formula  symmetry  system  theory  remark  result
amorphous Ga-Zn-O with Ga:Zn = 1:1  -  O atom (bonded to 2 Ga and 1 Zn at 1.85 to 2.03 Å), quenched, defect-free, sample ID 4  r2SCAN with semicore states  such values missed their lab check; a learned potential made the glass  electric quadrupole coupling constant C_Q of the O-17 nucleus 3.30 MHz
pristine Cu$_{2}$O(111)  -  C atom (in C6H16NSi; bonded to H, N and 2 C; one of 2 alike) of reacted SiH3(NiPr2) (split into C6H16NSi (on Cu and O) and H (on Cu)), surface concentration Γ = 0.81 nm⁻²  PBEsol ΔSCF on r2SCAN+rVV10 geometries  its lab check passed, but had no case like this; another termination may be more stable; the surface is metastable, as it has a lower form; includes a rearrangement of the slab; other products may be lower; less sure, as electrons probably drifted into a level that the hole pulls down  BE(C 1s) relative to E$_{vac}$ of the surface prior to adsorption (single-line experimental calibration) 291.44 eV
wurtzite GaN  P63mc  F on N's site next to F on N's site, charge +1, spin 1/2, about C1 symmetry  PBEsol on HSE06 geometries  this charge is never the stable one  total spin-up minus spin-down population of the F atoms 0.03 electrons; total spin-up minus spin-down population of the Ga atoms 0.60 electrons; total spin-up minus spin-down population of the N atoms 0.37 electrons
dangling bond of N3≡Ga• type near the SiO$_{2}$ interface with both polar faces of GaN  -  0.7 Å into the GaN from interface 1, the Ga face, (0001), of GaN against SiO2, total charge 0, reaction: Ga• + H2S → Ga-SH + H  DFT-HSE06  one path at one site in one model; the dangling bond's spin starts on another atom; the released atom ends up bonded, not free; not checked against measurements  E$_{IS}$ relative to neutral DB + H$_{2}$S(g) 0.36 eV; energy of the reaction-path end point relative to the neutral dangling bond and H$_{2}$S at infinite separation 0.96 eV
NiAl  Pm-3m  Sb migration by the vacancy mechanism, starting from Sb on Ni's site and a vacancy of Ni, whose lowest pair has Sb moved to Al's site, rich limits set by the pure elements or spontaneous vacancies, ignoring other compounds  optB86b-vdW on r2SCAN geometries  the same calculation in r2SCAN missed its lab check; may not be converged with the cell's size; an upper bound; diffusion in real samples may be far faster  activation energy for diffusion including vacancy formation in the nickel-rich limit 2.79 eV; activation energy for diffusion including vacancy formation in the aluminum-rich limit 1.72 eV
h-boron nitride  -  copper interstitial defect (Cu$_\text{i}$)  r2SCAN+rVV10 with HSE06 band edges  a lower state may be missing; such peaks were too low in GaN  peak emission energy E$_{em}$ for hole capture at charge 0 (if radiative) 2.98 eV
WO$_{2}$Cl$_{2}$ adsorbed on the silicon-terminated (112) face of tetragonal WSi$_{2}$ already covered with 12.9 oxygen atoms per square nanometer  -  lateral cell area: 1.24 nm²  optB88-vdW//rev-vdW-DF2  the same calculation in rev-vdW-DF2 missed its lab check on clean surfaces; the surface itself rearranges; an adsorbed state may be short-lived; it may split as it lands; may include a further rebuilding of the surface; it binds differently on the clean surface  E$_{ads}$ − E$_{ads}$(clean surface), positive if weaker 1.72 eV
HfO$_{2}$ + 6.25 at.% Al + 6.25 at.% P (cation basis), orthorhombic Pbca, antipolar  -  zero stress, one Hf$_{28}$Al$_{2}$P$_{2}$O$_{64}$ special quasirandom structure (SQS)  HSE06 on r2SCAN+rVV10 geometries  not checked against measurements  energy relative to the m-phase 121.5 meV per formula unit
CHCNH adsorbed on Al/Cu-terminated θ-CuAl$_{2}$(101)  -  -  r2SCAN+rVV10//rev-vdW-DF2  the same calculation in rev-vdW-DF2 missed its lab check  E$_{f}$ [CH$_{4}$(g)/NH$_{3}$(g)/H$_{2}$(g) reference] 3.20 eV
Ge (Fd-3m) with Mn on 1.56% of the Ge sites (6.8×10²⁰ cm⁻³)  -  periodic array of neutral dopants, at the undoped r2SCAN lattice, no spin-orbit coupling, conduction band edge taken at L  HSE06 on r2SCAN geometries  not checked against measurements; its carriers are neither clearly free nor bound  Γ-valley offset from the conduction band edge in the undoped material -0.043 eV; change in Γ-valley energy upon doping, measured from the conduction band edge 0.019 eV; Δ-valley energy at 0.81 Γ–X relative to the CBM (undoped) 0.323 eV; shift in CB valley position relative to E$_{C}$ after doping, at 0.81 of the distance from the zone center to X -0.038 eV
interstitial O in amorphous In-Ga-O with an In/Ga atomic ratio of 1/5  -  site whose q = 0 relaxed structure is a peroxide, Ga–O distances 2.00 and 2.09 Å to one O and 1.87 and 1.99 Å to its partner, n-type limit with E$_{F}$ at the CBM, ½O$_{2}$ reservoir  HSE06 (relaxed in HSE06)  a learned potential made the glass; not checked against measurements, and a related check on crystals missed; one site in one model  E$_{f}$ (q = -1) 0.29 eV; E$_{f}$ (q = -2) -1.65 eV
clean (111) facet of bixbyite-structured Y$_{2}$O$_{3}$  -  surface Y atom (bonded to 5 O, and to 2 O of the adsorbate; 1.1 Å below the adsorbate-free surface's top heavy atom) beside reacted hexafluoroacetylacetone (enol) (split into C5HF6O2 (on Y) and H (on O)), surface concentration Γ = 0.52 nm⁻²  r2SCAN ΔSCF on r2SCAN+rVV10 geometries  its lab check passed, but had no case like this; other products may be lower; less sure for a transition metal in a compound  yttrium 3d5/2 core-electron binding energy shift (ΔCEBE) from the same level in the substrate 0.32 eV; Y 3d5/2 initial-state shift vs. the substrate line 0.23 eV; final-state relaxation term in BE(Y 3d5/2) − BE(substrate Y 3d5/2) 0.09 eV
hydroxylated rutile SnO2(110), with 4.7 terminal OH and 4.7 bridging OH per nm²  -  surface O atom (bonded to H and Sn, and to Al of the adsorbate; donating an H bond to O; 0.1 Å above the adsorbate-free surface's top heavy atom) beside the adsorbed product of the step O-H* + AlMe3 → O-AlMe2* + CH4, coverage 0.78 per nm²  r2SCAN+rVV10  the product may have lower forms  bond distance R(O–H) 0.98 angstrom; bond distance R(O–Sn) 2.12 angstrom; substrate–adsorbate bond distance d(O–Al) 1.89 angstrom; H-bond distance between its own H and the accepting O atom 2.09 angstrom
reaction SiH$_{2}$Cl$_{2}$* → SiHCl$_{2}$* + H* on Ni-terminated δ-Ni$_{2}$Si(100) (axes b < a < c) precovered with 5.7 CO per nm²  -  lateral cell area: 1.05 nm²  RPBE//rev-vdW-DF2  the layer rearranges into a higher form than its reference, and a lower one may exist; an adsorbed state may be short-lived  E$_{TS}$ − E$_{IS}$, with the adsorbed reactant as initial state 0.06 eV
amorphous As2Se3  -  reaction Se-Se + H2 → Se-H + H-Se of one molecule with one Se-Se bond, at one 2.37 Å bond picked as typical, with the attacked Se bonded to 1 Se and 1 As, and the leaving Se to 1 Se and 1 As at an angle of 101° to the bond  r2SCAN+rVV10  not checked against measurements; a learned potential made the glass  pre-reaction complex (PRC) formation energy from the free gas molecule and the empty glass host 0.07 eV
tetragonal iridium oxide (IrO$_{2}$)  P4$_{2}$/mnm, #136  rutile type, shear system (110)[001], other stress components held at zero  DFT-PBEsol  the same calculation in r2SCAN missed its lab check; in r2SCAN an instability sets in before the peak  ideal shear strength (ISS) taken as the first peak in true stress 30.7 GPa
reaction Mo(CH2CHCH2)Cp(CO)2* + O* → Mo(cyclo[CCHCHCHCH])(CH2CHCH2)(CO)2* + OH* on Mo(321) precovered with 10.8 O per nm²  -  lateral cell area: 1.67 nm²  harmonic transition-state theory on optB88-vdW//rev-vdW-DF2  the same calculation in rev-vdW-DF2 missed its lab check on clean surfaces' barriers; an adsorbed state may be short-lived; it may split as it lands; may be too fast, as any rise to the separated fragments isn't counted  common logarithm of the rate constant of the forward reaction in s⁻¹ per site, at 200 °C and unit coverages -7.4; common logarithm of the rate constant of the forward reaction in s⁻¹ per site, at 300 °C and unit coverages -4.0; common logarithm of the rate constant of the forward reaction in s⁻¹ per site, at 400 °C and unit coverages -1.5
rhombohedral bismuth telluride  R-3m, #166  tantalum interstitial defect (Ta$_\text{i}$)  DD-RSH-CAM  a lower state may be missing; a further charge may be stable; this method missed its lab check  lowest stable charge state 0.00 e
single Ca atom on freestanding pristine monolayer 1T-SnS$_{2}$  -  -  RPBE on r2SCAN+rVV10 geometries  the same calculation in r2SCAN+rVV10 missed its lab check; a lower state that displaces an atom of the sheet isn't counted  E$_{b}$ at the lowest-energy site, relative to the free atom (positive = bound) 3.29 eV
•Si≡Si3 defect near the HfO$_{2}$/Si(001) interface  -  0.7 Å into the Si from interface 2, the lower (001) face of Si against HfO2, total charge 0, reaction: Si-H + NH3 → Si-NH2 + H2  DFT-HSE06  one path at one site in one model; an end point may not be fully relaxed; more than one step, with one saddle converged; not checked against measurements  energy at the top of the reaction barrier, taking the isolated uncharged passivated site plus NH$_{3}$ in vacuum as zero 0.80 eV
extra Ir atom in borosilicate glass with four B to 15 Si  -  q = 0, mean over supercells  DFT-r2SCAN  the glass is a bond-switching model  Bader charge on the iridium (Ir) atom at the migration transition state -0.04 e; total magnetization at the diffusion saddle point 1 Bohr magnetons; nearest-neighbor distance of Ir at the transition state of migration 1.94 angstrom; saddle-point strain energy of the amorphous network during migration 4.13 eV
B-niobium pentoxide  -  fluorine interstitial defect (F$_\text{i}$)  DFT-r2SCAN  this charge state isn't settled  fluorine Bader net charge at a total defect charge of +5 -0.71 e
single F atom adsorbed on Rh(100)  -  -  DFT-PBEsol  the same calculation in r2SCAN+rVV10 missed its lab check on barriers  minimum activation energy for surface diffusion by hopping 0.196 eV
zinc-doped Hf$_{0.5}$Zr$_{0.5}$O$_{2}$ in the polar Pca2_1 phase, Zn on 3.12% of cation sites with compensating V_O on 1.56% of O sites  -  (111) thin film, in-plane biaxial strain -2%, one Zr$_{16}$Hf$_{15}$ZnO$_{63}$ quasirandom supercell, homogeneous ferroelectric switching along the polar/spacer layer-exchange path  DFT-PBEsol  the same calculation in r2SCAN+rVV10 missed its lab check; real films switch at far lower fields  E$_{c}$ (intrinsic, max. path slope, forward) 9.3 MV/cm; E$_{c}$,int from the path's maximum slope, backward direction 5.5 MV/cm